Crystal & Space group & Theory & Remark & Result & measured \\
\hline
Zn2LaGeC & Cmcm, #63 & PET-OMAD-S (machine-learned potential) & - & isotropic shear modulus μ (Hill approximation) 39.12 GPa; VRH-averaged elastic modulus E 102.4 GPa; ω_max(Γ) of the simulation cell 708.1 1/cm; Poisson's ratio from the Hill-averaged bulk and shear moduli 0.309; polycrystalline longitudinal sound velocity 4.521 km/s; speed of sound (shear waves, polycrystal) 2.378 km/s & - \\
intermetallic MoW3Au8 & Imm2, #44 & EAM (force field) & - & isotropic shear modulus μ (Hill approximation) 31.30 GPa; VRH-averaged elastic modulus E 88.36 GPa; ω_max(Γ) of the simulation cell 154.1 1/cm; mixing enthalpy with respect to Cmcm MoAu2 and Cmcm WAu2 1.550 meV per atom; Poisson's ratio from the Hill-averaged bulk and shear moduli 0.411; polycrystalline longitudinal sound velocity 3.444 km/s & - \\
niobium cobalt germanide (NbCoGe) & F-43m, #216 & DFT-r2SCAN & - & isotropic shear modulus μ (Hill approximation) 108.7 GPa; VRH-averaged elastic modulus E 275.3 GPa; elastic stiffness constant C11 343.4 GPa; elastic stiffness constant C12 123.3 GPa; elastic stiffness constant C44 107.7 GPa; Poisson's ratio from the Hill-averaged bulk and shear moduli 0.267 & - \\
lithium manganese iridium oxide (LiMnIrO6) & P312, #149 & PET-OMat-S (machine-learned potential) & - & isotropic shear modulus μ (Hill approximation) 31.11 GPa; VRH-averaged elastic modulus E 79.01 GPa; elastic stiffness constant C11 180.1 GPa; elastic stiffness constant C12 78.05 GPa; elastic stiffness constant C13 17.45 GPa; elastic stiffness constant C33 51.67 GPa & - \\
barium calcium silver arsenide (BaCaAg2As2) & P-3m1, #164 & vdW-DF2 & - & isotropic shear modulus μ (Hill approximation) 20.58 GPa; VRH-averaged elastic modulus E 53.09 GPa; elastic stiffness constant C11 89.68 GPa; elastic stiffness constant C12 39.93 GPa; elastic stiffness constant C13 19.74 GPa & - \\
SnCu2SeTe2 & Cmc2_1, #36 & PET-OMAD-S (machine-learned potential) & - & isotropic shear modulus μ (Hill approximation) 16.76 GPa; VRH-averaged elastic modulus E 45.59 GPa; ω_max(Γ) of the simulation cell 199.5 1/cm; Poisson's ratio from the Hill-averaged bulk and shear moduli 0.360; polycrystalline longitudinal sound velocity 3.543 km/s; speed of sound (shear waves, polycrystal) 1.658 km/s & - \\
lanthanum iridium rhodium oxide (La6IrRhO14) & C2/m, #12 & MACE-MPA-0 (machine-learned potential) & - & isotropic shear modulus μ (Hill approximation) 50.94 GPa; VRH-averaged elastic modulus E 132.2 GPa; ω_max(Γ) of the simulation cell 579.6 1/cm; mixing enthalpy with respect to Cmcm La3IrO7 and Cmcm La3RhO7 -8.142 meV per atom; Poisson's ratio from the Hill-averaged bulk and shear moduli 0.298; polycrystalline longitudinal sound velocity 5.040 km/s & - \\
Ta6V2Pd & Immm & PET-OMat-S (machine-learned potential) & - & isotropic shear modulus μ (Hill approximation) 46.92 GPa; VRH-averaged elastic modulus E 129.9 GPa; ω_max(Γ) of the simulation cell 217.5 1/cm; mixing enthalpy with respect to I4/mmm Ta8Pd and I4/mmm V8Pd 21.96 meV per atom; Poisson's ratio from the Hill-averaged bulk and shear moduli 0.384; polycrystalline longitudinal sound velocity 4.201 km/s & - \\
molybdenum ruthenium germanide (MoRuGe4) & P2_1/m, #11 & PET-OMAD-S (machine-learned potential) & - & isotropic shear modulus μ (Hill approximation) 69.05 GPa; VRH-averaged elastic modulus E 180.9 GPa; Poisson's ratio from the Hill-averaged bulk and shear moduli 0.310; polycrystalline longitudinal sound velocity 5.334 km/s; speed of sound (shear waves, polycrystal) 2.801 km/s; Debye temperature from elastic constants 375.4 K & - \\
strontium manganese fluoride (SrMn2F6) & C2/m, #12 & DFT-PBEsol & not the ground state & isotropic shear modulus μ (Hill approximation) 17.47 GPa; VRH-averaged elastic modulus E 47.07 GPa; largest atomic spin magnetic moment 4.273 μ_B; Poisson's ratio from the Hill-averaged bulk and shear moduli 0.347; polycrystalline longitudinal sound velocity 4.494 km/s; speed of sound (shear waves, polycrystal) 2.175 km/s & - \\
manganese aluminum silicide (Mn2AlSi) & P4/mmm, #123 & PET-OMat-S (machine-learned potential) & - & isotropic shear modulus μ (Hill approximation) 76.77 GPa; VRH-averaged elastic modulus E 199.5 GPa; elastic stiffness constant C11 220.2 GPa; elastic stiffness constant C12 148.2 GPa; elastic stiffness constant C13 125.0 GPa; elastic stiffness constant C33 256.8 GPa & - \\
Sr4Ba2N3H3 & C2/m, #12 & DFT-PBEsol & - & isotropic shear modulus μ (Hill approximation) 24.08 GPa; VRH-averaged elastic modulus E 59.89 GPa; ω_max(Γ) of the simulation cell 765.3 1/cm; mixing enthalpy with respect to P-3m1 Ba2NH and P-3m1 Sr2NH 2.556 meV per atom; Poisson's ratio from the Hill-averaged bulk and shear moduli 0.243; polycrystalline longitudinal sound velocity 3.898 km/s & - \\
ruthenium palladium silicide (RuPd3Si4) & Pm, #6 & PET-MAD-S 1.6 (machine-learned potential) & - & isotropic shear modulus μ (Hill approximation) 72.53 GPa; VRH-averaged elastic modulus E 188.6 GPa; ω_max(Γ) of the simulation cell 401.2 1/cm; Poisson's ratio from the Hill-averaged bulk and shear moduli 0.300; polycrystalline longitudinal sound velocity 5.730 km/s; speed of sound (shear waves, polycrystal) 3.063 km/s & - \\
NiPd2SiGe3 & Cm, #8 & MACE-MPA-0 (machine-learned potential) & - & isotropic shear modulus μ (Hill approximation) 30.05 GPa; VRH-averaged elastic modulus E 82.67 GPa; ω_max(Γ) of the simulation cell 317.2 1/cm; mixing enthalpy with respect to R-3m Pd2NiGe4 and R-3m Pd2NiSi4 1.858 meV per atom; Poisson's ratio from the Hill-averaged bulk and shear moduli 0.376; polycrystalline longitudinal sound velocity 4.465 km/s & - \\
gallium aluminum phosphide (GaAl2P3) & Cc, #9 & GFN1-xTB (tight binding) & - & isotropic shear modulus μ (Hill approximation) 36.99 GPa; VRH-averaged elastic modulus E 93.55 GPa; Poisson's ratio from the Hill-averaged bulk and shear moduli 0.264; hardness (Vickers, empirical estimate) 5.586 GPa; polycrystalline longitudinal sound velocity 6.474 km/s; speed of sound (shear waves, polycrystal) 3.664 km/s & - \\
zirconium aluminum nitride (Zr3AlN) & Cmcm, #63 & PET-OMAD-S (machine-learned potential) & - & isotropic shear modulus μ (Hill approximation) 75.71 GPa; VRH-averaged elastic modulus E 188.8 GPa; Poisson's ratio from the Hill-averaged bulk and shear moduli 0.247; polycrystalline longitudinal sound velocity 6.063 km/s; speed of sound (shear waves, polycrystal) 3.517 km/s; Debye temperature from elastic constants 451.3 K & - \\
strontium thorium chloride (SrThCl6) & R-3, #148 & DFT-PBEsol & - & isotropic shear modulus μ (Hill approximation) 5.76 GPa; VRH-averaged elastic modulus E 14.36 GPa; elastic stiffness constant C11 15.19 GPa; elastic stiffness constant C12 3.32 GPa; elastic stiffness constant C13 7.93 GPa & - \\
TlHClBr & Cm, #8 & DFT-PBEsol & - & isotropic shear modulus μ (Hill approximation) 0.78 GPa; VRH-averaged elastic modulus E 2.30 GPa; Poisson's ratio from the Hill-averaged bulk and shear moduli 0.465; polycrystalline longitudinal sound velocity 1.765 km/s; speed of sound (shear waves, polycrystal) 0.452 km/s & - \\
CoPd7Pt & Imm2 & EAM (force field) & - & isotropic shear modulus μ (Hill approximation) 61.06 GPa; VRH-averaged elastic modulus E 166.2 GPa; ω_max(Γ) of the simulation cell 205.5 1/cm; Poisson's ratio from the Hill-averaged bulk and shear moduli 0.361; polycrystalline longitudinal sound velocity 4.671 km/s; speed of sound (shear waves, polycrystal) 2.179 km/s & - \\
Ge6SnSi3C6 & Pm, #6 & PET-OMat-S+D3(BJ) (machine-learned potential) & - & isotropic shear modulus μ (Hill approximation) 100.2 GPa; VRH-averaged elastic modulus E 242.5 GPa; ω_max(Γ) of the simulation cell 756.0 1/cm; mixing enthalpy with respect to Fmm2 Ge3Si2C3 and Fmm2 Ge3Sn2C3 8.523 meV per atom; Poisson's ratio from the Hill-averaged bulk and shear moduli 0.210; hardness (Vickers, empirical estimate) 15.13 GPa & - \\
Cu4Sc2YLaO8 & C2/m, #12 & MACE-MPA-0 (machine-learned potential) & - & isotropic shear modulus μ (Hill approximation) 34.46 GPa; VRH-averaged elastic modulus E 94.09 GPa; ω_max(Γ) of the simulation cell 708.6 1/cm; mixing enthalpy with respect to P-3m1 YScCu2O4 and P-3m1 LaScCu2O4 0.269 meV per atom; Poisson's ratio from the Hill-averaged bulk and shear moduli 0.365; polycrystalline longitudinal sound velocity 5.820 km/s & - \\
zirconium titanium vanadium nitride (Zr2Ti4VN7) & Imm2, #44 & MACE-MPA-0 (machine-learned potential) & - & isotropic shear modulus μ (Hill approximation) 124.3 GPa; VRH-averaged elastic modulus E 319.2 GPa; Poisson's ratio from the Hill-averaged bulk and shear moduli 0.284 & - \\
hafnium iridium rhodium arsenide (Hf4Ir3RhAs4) & P-43m, #215 & DFT-PBEsol & - & isotropic shear modulus μ (Hill approximation) 62.62 GPa; VRH-averaged elastic modulus E 167.9 GPa; ω_max(Γ) of the simulation cell 217.2 1/cm; mixing enthalpy with respect to F-43m HfRhAs and F-43m HfIrAs 0.495 meV per atom; Poisson's ratio from the Hill-averaged bulk and shear moduli 0.340; polycrystalline longitudinal sound velocity 4.516 km/s & - \\
intermetallic Sc5Ru4In & P4/mmm, #123 & PET-MAD-S 1.6 (machine-learned potential) & - & isotropic shear modulus μ (Hill approximation) 52.52 GPa; VRH-averaged elastic modulus E 135.1 GPa; elastic stiffness constant C11 226.0 GPa; elastic stiffness constant C12 47.99 GPa; elastic stiffness constant C13 66.81 GPa; elastic stiffness constant C33 145.6 GPa & - \\
RbCaF3 (rubidium calcium fluoride) & P4/mbm, #127 & PET-MAD-S 1.6 (machine-learned potential) & - & isotropic shear modulus μ (Hill approximation) 27.46 GPa; VRH-averaged elastic modulus E 70.23 GPa; elastic stiffness constant C11 80.03 GPa; elastic stiffness constant C12 41.05 GPa; elastic stiffness constant C13 29.58 GPa; elastic stiffness constant C33 118.2 GPa & RbCaF3 (cubic perovskite, Pm-3m): shear modulus = 27.28 GPa (298 K, Hill average of measured single-crystal elastic constants, ultrasonic pulse) \\
perovskite YGaO3 & Pnma & MACE-MPA-0+D3(BJ) (machine-learned potential) & - & isotropic shear modulus μ (Hill approximation) 86.34 GPa; VRH-averaged elastic modulus E 224.7 GPa; Poisson's ratio from the Hill-averaged bulk and shear moduli 0.301; polycrystalline longitudinal sound velocity 7.028 km/s; speed of sound (shear waves, polycrystal) 3.749 km/s; Debye temperature from elastic constants 557.8 K & - \\
strontium platinum silicide (SrPt2Si) & P6_222, #180 & PET-OMAD-S (machine-learned potential) & - & isotropic shear modulus μ (Hill approximation) 43.88 GPa; VRH-averaged elastic modulus E 117.9 GPa; elastic stiffness constant C11 176.7 GPa; elastic stiffness constant C12 95.65 GPa; elastic stiffness constant C13 102.0 GPa; elastic stiffness constant C33 177.6 GPa & - \\
intermetallic Au2Cu3InSn6 & R-3, #148 & PET-OMat-S (machine-learned potential) & - & isotropic shear modulus μ (Hill approximation) 11.50 GPa; VRH-averaged elastic modulus E 32.44 GPa; elastic stiffness constant C11 73.49 GPa; elastic stiffness constant C12 53.89 GPa; elastic stiffness constant C13 47.73 GPa; elastic stiffness constant C33 95.88 GPa & - \\
BiSbGeO5 & Cm, #8 & MACE-MPA-0+D3(BJ) (machine-learned potential) & - & isotropic shear modulus μ (Hill approximation) 37.97 GPa; VRH-averaged elastic modulus E 94.23 GPa; ω_max(Γ) of the simulation cell 771.6 1/cm; mixing enthalpy with respect to Cmc21 Bi2GeO5 and Cmc21 Sb2GeO5 -1.112 meV per atom; Poisson's ratio from the Hill-averaged bulk and shear moduli 0.241; polycrystalline longitudinal sound velocity 4.018 km/s & - \\
intermetallic Co3NiAl3 & R3m, #160 & MEAM (force field) & doubtful: it relaxed to a cell whose proportions differ from the given one's by over 8% & isotropic shear modulus μ (Hill approximation) 51.99 GPa; VRH-averaged elastic modulus E 139.9 GPa; elastic stiffness constant C11 234.7 GPa; elastic stiffness constant C12 114.8 GPa; elastic stiffness constant C13 137.2 GPa; elastic stiffness constant C33 150.8 GPa & - \\
TaNbO5 & Cm & PET-OMat-S (machine-learned potential) & - & isotropic shear modulus μ (Hill approximation) 23.02 GPa; VRH-averaged elastic modulus E 62.05 GPa; mixing enthalpy with respect to C2/m Nb2O5 and C2/m Ta2O5 2.493 meV per atom; Poisson's ratio from the Hill-averaged bulk and shear moduli 0.348; polycrystalline longitudinal sound velocity 4.692 km/s; speed of sound (shear waves, polycrystal) 2.267 km/s & - \\
tantalum molybdenum rhenium selenide (TaMoReSe6) & Cm, #8 & PET-OMAD-S+D3(BJ) (machine-learned potential) & - & isotropic shear modulus μ (Hill approximation) 40.47 GPa; VRH-averaged elastic modulus E 100.8 GPa; Poisson's ratio from the Hill-averaged bulk and shear moduli 0.246 & - \\